Simulation summary

compound & space group & system & functional & remark & result \\
\hline
orthorhombic CSi9 & #44 & (100) surface, 3.7-Å-thick slab & MACE-MPA-0 (machine-learned potential) & - & E_surf 0.97 J/m² \\
NiCoO2 & R-3m & Bi substituting for Co, 1 in 7 & DFT (LDA) & doubtful: it includes the strain energy of another functional's geometry & substitution energy 3.54 eV \\
tetragonal Co2HfSi2 & #139 & neutral Si vacancy defect, 25-atom cell, μ_i = μ_i(pure element) & DFT-PBEsol & - & formation enthalpy 3.56 eV \\
tetragonal CaLi2 & #139 & (100) surface, 5.7-Å-thick slab & DFT-PBEsol & - & density of states N(E) averaged over approximately E_F ± 0.2 eV 0.993 states/eV per atom \\